Calculated properties

gas-phase reaction TiCp2Me2 + SiH4 → TiCp2HMe + SiH3Me
functional: transition-state theory on ωB97M(2)//PBE0-D3(BJ)
remark: not checked against measurements
log10 of the rate per molecule in s⁻¹ at a co-reactant partial pressure of 100 Pa and 200 °C: -11.0
log10 of the rate per molecule in s⁻¹ at a co-reactant partial pressure of 100 Pa and 300 °C: -8.9
log10 of the rate per molecule in s⁻¹ at a co-reactant partial pressure of 100 Pa and 400 °C: -7.4

gas-phase reaction HfCp(NMe2)3 + H2O → HfCp(NMe2)2(OH) + HNMe2
functional: transition-state theory on CCSD(T)//PBE0-D3(BJ)
remark: not checked against measurements; the reactants first form a complex; the barrier from the reactants' complex may be much higher
log10 of the rate per molecule in s⁻¹ at a co-reactant partial pressure of 100 Pa and 200 °C: 2.0
log10 of the rate per molecule in s⁻¹ at a co-reactant partial pressure of 100 Pa and 300 °C: 1.9
log10 of the rate per molecule in s⁻¹ at a co-reactant partial pressure of 100 Pa and 400 °C: 1.9

the gas-phase reaction SnF4 + H2O → SnF3(OH) + HF
functional: transition-state theory on ωB97M-V//PBE0-D3(BJ)
remark: not checked against measurements; the saddle lies below the separated products; the reactants first form a complex; the barrier from the reactants' complex may be much higher
log10 of the rate per molecule in s⁻¹ at a co-reactant partial pressure of 100 Pa and 200 °C: 3.4
log10 of the rate per molecule in s⁻¹ at a co-reactant partial pressure of 100 Pa and 300 °C: 3.4
log10 of the rate per molecule in s⁻¹ at a co-reactant partial pressure of 100 Pa and 400 °C: 3.3

the gas-phase reaction SiEt4 + HF → SiEt3F + C2H6
functional: transition-state theory on CCSD(T)//PBE0-D3(BJ)
remark: not checked against measurements; the barrier from the reactants' complex may be much higher
log10 of the rate per molecule in s⁻¹ at a co-reactant partial pressure of 100 Pa and 200 °C: -14.8
log10 of the rate per molecule in s⁻¹ at a co-reactant partial pressure of 100 Pa and 300 °C: -11.7
log10 of the rate per molecule in s⁻¹ at a co-reactant partial pressure of 100 Pa and 400 °C: -9.5

the gas-phase reaction Zn(OiPr)2 + H2O → Zn(OH)(OiPr) + iPrOH
functional: transition-state theory on ωB97M-V//PBE0-D3(BJ)
remark: not checked against measurements; the saddle lies below the separated products; the reactants first form a complex; the barrier from the reactants' complex may be much higher
log10 of the rate per molecule in s⁻¹ at a co-reactant partial pressure of 100 Pa and 200 °C: 4.2
log10 of the rate per molecule in s⁻¹ at a co-reactant partial pressure of 100 Pa and 300 °C: 3.8
log10 of the rate per molecule in s⁻¹ at a co-reactant partial pressure of 100 Pa and 400 °C: 3.6

the gas-phase reaction Hf(NEt2)4 + HF → HfF(NEt2)3 + HNEt2
functional: transition-state theory on ωB97M-V//PBE0-D3(BJ)
remark: not checked against measurements; the reactants first form a complex; the barrier from the reactants' complex may be much higher
log10 of the rate per molecule in s⁻¹ at a co-reactant partial pressure of 100 Pa and 200 °C: 6.4
log10 of the rate per molecule in s⁻¹ at a co-reactant partial pressure of 100 Pa and 300 °C: 5.6
log10 of the rate per molecule in s⁻¹ at a co-reactant partial pressure of 100 Pa and 400 °C: 5.1

gas-phase reaction Ir(EtCp)(C2H4)2 + NH3 → Ir(NH2)(C2H4)2 + EtCpH
functional: transition-state theory on ωB97M-V//PBE0-D3(BJ)
remark: not checked against measurements; the saddle lies below the separated products; the barrier from the reactants' complex may be much higher
log10 of the rate per molecule in s⁻¹ at a co-reactant partial pressure of 100 Pa and 200 °C: -17.6
log10 of the rate per molecule in s⁻¹ at a co-reactant partial pressure of 100 Pa and 300 °C: -14.3
log10 of the rate per molecule in s⁻¹ at a co-reactant partial pressure of 100 Pa and 400 °C: -11.9

the gas-phase reaction SiEt4 + H2O → SiEt3(OH) + C2H6
functional: transition-state theory on CCSD(T)//PBE0-D3(BJ)
remark: not checked against measurements; the barrier from the reactants' complex may be much higher
log10 of the rate per molecule in s⁻¹ at a co-reactant partial pressure of 100 Pa and 200 °C: -21.1
log10 of the rate per molecule in s⁻¹ at a co-reactant partial pressure of 100 Pa and 300 °C: -16.9
log10 of the rate per molecule in s⁻¹ at a co-reactant partial pressure of 100 Pa and 400 °C: -13.9

gas-phase reaction AlI3 + H2S → AlI2(SH) + HI
functional: transition-state theory on ωB97M-V//PBE0-D3(BJ)
remark: not checked against measurements; the saddle lies below the separated products; the barrier from the reactants' complex may be much higher
log10 of the rate per molecule in s⁻¹ at a co-reactant partial pressure of 100 Pa and 200 °C: 0.9
log10 of the rate per molecule in s⁻¹ at a co-reactant partial pressure of 100 Pa and 300 °C: 1.3
log10 of the rate per molecule in s⁻¹ at a co-reactant partial pressure of 100 Pa and 400 °C: 1.6

gas-phase reaction Ir(hfac)(cod) + H2 → IrH(cod) + Hhfac, cod: 1,5-cyclooctadiene, hfac: hexafluoroacetylacetonato
functional: transition-state theory on r2SCAN-D4//PBE0-D3(BJ)
remark: not checked against measurements; the saddle lies below the separated products; oxidative addition wasn't searched
log10 of the rate per molecule in s⁻¹ at a co-reactant partial pressure of 100 Pa and 200 °C: -12.1
log10 of the rate per molecule in s⁻¹ at a co-reactant partial pressure of 100 Pa and 300 °C: -8.0
log10 of the rate per molecule in s⁻¹ at a co-reactant partial pressure of 100 Pa and 400 °C: -5.2

gas-phase reaction GeCl4 + HF → GeFCl3 + HCl
functional: transition-state theory on CCSD(T)//PBE0-D3(BJ)
remark: not checked against measurements; the barrier from the reactants' complex may be much higher
log10 of the rate per molecule in s⁻¹ at a co-reactant partial pressure of 100 Pa and 200 °C: -10.9
log10 of the rate per molecule in s⁻¹ at a co-reactant partial pressure of 100 Pa and 300 °C: -8.4
log10 of the rate per molecule in s⁻¹ at a co-reactant partial pressure of 100 Pa and 400 °C: -6.7

the gas-phase reaction Ag(iPr-amd) + H2O → Ag(OH) + HiPr-amd, iPr-amd: N,N'-diisopropylacetamidinato
functional: transition-state theory on ωB97M(2)//PBE0-D3(BJ)
remark: not checked against measurements; the saddle lies below the separated products; the reactants first form a complex; the barrier from the reactants' complex may be much higher
log10 of the rate per molecule in s⁻¹ at a co-reactant partial pressure of 100 Pa and 200 °C: 1.5
log10 of the rate per molecule in s⁻¹ at a co-reactant partial pressure of 100 Pa and 300 °C: 2.6
log10 of the rate per molecule in s⁻¹ at a co-reactant partial pressure of 100 Pa and 400 °C: 3.4

gas-phase reaction SiH3Cl + H2O → SiH3(OH) + HCl
functional: transition-state theory on r2SCAN-D4//PBE0-D3(BJ)
remark: not checked against measurements; the barrier from the reactants' complex may be much higher
log10 of the rate per molecule in s⁻¹ at a co-reactant partial pressure of 100 Pa and 200 °C: -5.5
log10 of the rate per molecule in s⁻¹ at a co-reactant partial pressure of 100 Pa and 300 °C: -4.0
log10 of the rate per molecule in s⁻¹ at a co-reactant partial pressure of 100 Pa and 400 °C: -2.9

gas-phase reaction TiI4 + H2S → TiI3(SH) + HI
functional: transition-state theory on PBE0-D3(BJ)
remark: not checked against measurements; the barrier from the reactants' complex may be much higher
log10 of the rate per molecule in s⁻¹ at a co-reactant partial pressure of 100 Pa and 200 °C: -4.1
log10 of the rate per molecule in s⁻¹ at a co-reactant partial pressure of 100 Pa and 300 °C: -2.8
log10 of the rate per molecule in s⁻¹ at a co-reactant partial pressure of 100 Pa and 400 °C: -1.8

gas-phase reaction Al(hfac)3 + H2O → Al(OH)(hfac)2 + Hhfac, hfac: hexafluoroacetylacetonato
functional: transition-state theory on PBE0-D3(BJ)
remark: not checked against measurements; the saddle lies below the separated products; the barrier from the reactants' complex may be much higher
log10 of the rate per molecule in s⁻¹ at a co-reactant partial pressure of 100 Pa and 200 °C: -6.8
log10 of the rate per molecule in s⁻¹ at a co-reactant partial pressure of 100 Pa and 300 °C: -5.1
log10 of the rate per molecule in s⁻¹ at a co-reactant partial pressure of 100 Pa and 400 °C: -3.9

the gas-phase reaction SiH2(NEt2)2 + H2O → SiH2(NEt2)(OH) + HNEt2
functional: transition-state theory on r2SCAN-D4//PBE0-D3(BJ)
remark: not checked against measurements; the barrier from the reactants' complex may be much higher
log10 of the rate per molecule in s⁻¹ at a co-reactant partial pressure of 100 Pa and 200 °C: -4.4
log10 of the rate per molecule in s⁻¹ at a co-reactant partial pressure of 100 Pa and 300 °C: -3.4
log10 of the rate per molecule in s⁻¹ at a co-reactant partial pressure of 100 Pa and 400 °C: -2.6

gas-phase reaction AlH3(NEtMe2) + H2O → AlH2(OH)(NEtMe2) + H2
functional: transition-state theory on PBE0-D3(BJ)
remark: not checked against measurements; the barrier from the reactants' complex may be much higher
log10 of the rate per molecule in s⁻¹ at a co-reactant partial pressure of 100 Pa and 200 °C: -0.8
log10 of the rate per molecule in s⁻¹ at a co-reactant partial pressure of 100 Pa and 300 °C: -0.3
log10 of the rate per molecule in s⁻¹ at a co-reactant partial pressure of 100 Pa and 400 °C: 0.1

the gas-phase reaction Ru(iPr-amd)2(CO)2 + H2 → RuH(iPr-amd)(CO)2 + HiPr-amd, iPr-amd: N,N'-diisopropylacetamidinato
functional: transition-state theory on ωB97M-V//PBE0-D3(BJ)
remark: not checked against measurements; oxidative addition wasn't searched
log10 of the rate per molecule in s⁻¹ at a co-reactant partial pressure of 100 Pa and 200 °C: -9.6
log10 of the rate per molecule in s⁻¹ at a co-reactant partial pressure of 100 Pa and 300 °C: -7.2
log10 of the rate per molecule in s⁻¹ at a co-reactant partial pressure of 100 Pa and 400 °C: -5.5

gas-phase reaction MoCpEt(CO)3 + SiH4 → MoCpH(CO)3 + SiH3Et
functional: transition-state theory on r2SCAN-D4//PBE0-D3(BJ)
remark: not checked against measurements; oxidative addition wasn't searched
log10 of the rate per molecule in s⁻¹ at a co-reactant partial pressure of 100 Pa and 200 °C: -26.0
log10 of the rate per molecule in s⁻¹ at a co-reactant partial pressure of 100 Pa and 300 °C: -21.0
log10 of the rate per molecule in s⁻¹ at a co-reactant partial pressure of 100 Pa and 400 °C: -17.4

the gas-phase reaction Ti(NEtMe)4 + NH3 → Ti(NH2)(NEtMe)3 + HNEtMe
functional: transition-state theory on ωB97M(2)//PBE0-D3(BJ)
remark: not checked against measurements; the barrier from the reactants' complex may be much higher
log10 of the rate per molecule in s⁻¹ at a co-reactant partial pressure of 100 Pa and 200 °C: -4.8
log10 of the rate per molecule in s⁻¹ at a co-reactant partial pressure of 100 Pa and 300 °C: -3.7
log10 of the rate per molecule in s⁻¹ at a co-reactant partial pressure of 100 Pa and 400 °C: -2.9

gas-phase reaction GaMe2(OiPr) + NH3 → GaMe2(NH2) + iPrOH
functional: transition-state theory on CCSD(T)//PBE0-D3(BJ)
remark: not checked against measurements; the saddle lies below the separated products; the reactants first form a complex; the barrier from the reactants' complex may be much higher
log10 of the rate per molecule in s⁻¹ at a co-reactant partial pressure of 100 Pa and 200 °C: 3.4
log10 of the rate per molecule in s⁻¹ at a co-reactant partial pressure of 100 Pa and 300 °C: 3.1
log10 of the rate per molecule in s⁻¹ at a co-reactant partial pressure of 100 Pa and 400 °C: 3.0

gas-phase reaction SiMe4 + HF → SiMe3F + CH4
functional: transition-state theory on ωB97M-V//PBE0-D3(BJ)
remark: not checked against measurements; the barrier from the reactants' complex may be much higher
log10 of the rate per molecule in s⁻¹ at a co-reactant partial pressure of 100 Pa and 200 °C: -12.6
log10 of the rate per molecule in s⁻¹ at a co-reactant partial pressure of 100 Pa and 300 °C: -9.8
log10 of the rate per molecule in s⁻¹ at a co-reactant partial pressure of 100 Pa and 400 °C: -7.9

gas-phase reaction AlH3 + NH3 → AlH2(NH2) + H2
functional: transition-state theory on PBE0-D3(BJ)
remark: not checked against measurements; the barrier from the reactants' complex may be much higher
log10 of the rate per molecule in s⁻¹ at a co-reactant partial pressure of 100 Pa and 200 °C: 4.2
log10 of the rate per molecule in s⁻¹ at a co-reactant partial pressure of 100 Pa and 300 °C: 4.1
log10 of the rate per molecule in s⁻¹ at a co-reactant partial pressure of 100 Pa and 400 °C: 4.0

gas-phase reaction Ge(NEtMe)4 + HF → GeF(NEtMe)3 + HNEtMe
functional: transition-state theory on ωB97M-V//PBE0-D3(BJ)
remark: not checked against measurements; the reactants first form a complex; the barrier from the reactants' complex may be much higher
log10 of the rate per molecule in s⁻¹ at a co-reactant partial pressure of 100 Pa and 200 °C: 2.5
log10 of the rate per molecule in s⁻¹ at a co-reactant partial pressure of 100 Pa and 300 °C: 2.5
log10 of the rate per molecule in s⁻¹ at a co-reactant partial pressure of 100 Pa and 400 °C: 2.6

gas-phase reaction MoBr5 + SiH4 → MoHBr4 + SiH3Br
functional: transition-state theory on ωB97M-V//PBE0-D3(BJ)
remark: not checked against measurements
log10 of the rate per molecule in s⁻¹ at a co-reactant partial pressure of 100 Pa and 200 °C: -3.4
log10 of the rate per molecule in s⁻¹ at a co-reactant partial pressure of 100 Pa and 300 °C: -2.4
log10 of the rate per molecule in s⁻¹ at a co-reactant partial pressure of 100 Pa and 400 °C: -1.7

gas-phase reaction Sn(hmds)2 + NH3 → Sn(NH2)(hmds) + SiMe3(NHSiMe3), hmds: bis(trimethylsilyl)amido
functional: transition-state theory on r2SCAN-D4//PBE0-D3(BJ)
remark: not checked against measurements; the saddle lies below the separated products; the barrier from the reactants' complex may be much higher
log10 of the rate per molecule in s⁻¹ at a co-reactant partial pressure of 100 Pa and 200 °C: 2.2
log10 of the rate per molecule in s⁻¹ at a co-reactant partial pressure of 100 Pa and 300 °C: 2.2
log10 of the rate per molecule in s⁻¹ at a co-reactant partial pressure of 100 Pa and 400 °C: 2.2

gas-phase reaction VMe4 + H2O → VMe3(OH) + CH4
functional: transition-state theory on ωB97M-V//PBE0-D3(BJ)
remark: not checked against measurements; the barrier from the reactants' complex may be much higher
log10 of the rate per molecule in s⁻¹ at a co-reactant partial pressure of 100 Pa and 200 °C: -1.6
log10 of the rate per molecule in s⁻¹ at a co-reactant partial pressure of 100 Pa and 300 °C: -0.9
log10 of the rate per molecule in s⁻¹ at a co-reactant partial pressure of 100 Pa and 400 °C: -0.5

the gas-phase reaction BiEt3 + H2O → BiEt2(OH) + C2H6
functional: transition-state theory on CCSD(T)//PBE0-D3(BJ)
remark: not checked against measurements; the barrier from the reactants' complex may be much higher
log10 of the rate per molecule in s⁻¹ at a co-reactant partial pressure of 100 Pa and 200 °C: -16.0
log10 of the rate per molecule in s⁻¹ at a co-reactant partial pressure of 100 Pa and 300 °C: -12.7
log10 of the rate per molecule in s⁻¹ at a co-reactant partial pressure of 100 Pa and 400 °C: -10.3

gas-phase reaction MoOF4 + NH3 → MoOF3(NH2) + HF
functional: transition-state theory on CCSD(T)//PBE0-D3(BJ)
remark: not checked against measurements; the barrier from the reactants' complex may be much higher
log10 of the rate per molecule in s⁻¹ at a co-reactant partial pressure of 100 Pa and 200 °C: -5.4
log10 of the rate per molecule in s⁻¹ at a co-reactant partial pressure of 100 Pa and 300 °C: -4.0
log10 of the rate per molecule in s⁻¹ at a co-reactant partial pressure of 100 Pa and 400 °C: -3.0

gas-phase reaction SiH3(NSi2H6) + HF → SiH3F + disilazane, NSi2H6: disilylamido
functional: transition-state theory on ωB97M-V//PBE0-D3(BJ)
remark: not checked against measurements; the barrier from the reactants' complex may be much higher
log10 of the rate per molecule in s⁻¹ at a co-reactant partial pressure of 100 Pa and 200 °C: -3.6
log10 of the rate per molecule in s⁻¹ at a co-reactant partial pressure of 100 Pa and 300 °C: -2.5
log10 of the rate per molecule in s⁻¹ at a co-reactant partial pressure of 100 Pa and 400 °C: -1.6

gas-phase reaction Ru(dmpd)2 + NH3 → Ru(dmpd)(NH2) + Hdmpd, dmpd: 2,4-dimethylpentadienyl
functional: transition-state theory on ωB97M-V//PBE0-D3(BJ)
remark: not checked against measurements; the saddle lies below the separated products; the barrier from the reactants' complex may be much higher
log10 of the rate per molecule in s⁻¹ at a co-reactant partial pressure of 100 Pa and 200 °C: -7.9
log10 of the rate per molecule in s⁻¹ at a co-reactant partial pressure of 100 Pa and 300 °C: -6.1
log10 of the rate per molecule in s⁻¹ at a co-reactant partial pressure of 100 Pa and 400 °C: -4.9

gas-phase reaction Al(dmap)3 + H2O → Al(OH)(dmap)2 + Hdmap, dmap: 1-dimethylamino-2-propoxo
functional: transition-state theory on PBE0-D3(BJ)
remark: not checked against measurements; the barrier from the reactants' complex may be much higher
log10 of the rate per molecule in s⁻¹ at a co-reactant partial pressure of 100 Pa and 200 °C: -1.3
log10 of the rate per molecule in s⁻¹ at a co-reactant partial pressure of 100 Pa and 300 °C: -0.8
log10 of the rate per molecule in s⁻¹ at a co-reactant partial pressure of 100 Pa and 400 °C: -0.5